r2SCAN+rVV10 gives monoclinic Ba₈Rh₂F in C2/m a modulus of rigidity (G) of 5.0 GPa, an E of 12.8 GPa, a Poisson's ratio (μ) of 0.28, a crystallographic density D_x of 4.44 g/cc, a hydrostatic bulk modulus of 9.7 GPa and a universal anisotropy factor A_U of 2.6.
r2SCAN+rVV10 gives rhombohedral CrTi₃Se₈ in R-3m a number of 3d electrons per chromium atom in filled states of 4.8, a band center ε_3d − E_F of occupied Cr states of -2.01 eV, a number of 3d electrons per titanium atom in filled states of 2.7, a band center ε_3d − E_F of occupied Ti states of -2.61 eV, a number of 4p electrons per selenium atom in filled states of 4.4 and a band center ε_4p − E_F of occupied Se states of -2.59 eV.